According to SevenNet-0 (machine-learned potential), cubic Cd₄In₆O₁₂Te in I-43m has a K_0 of 70 GPa.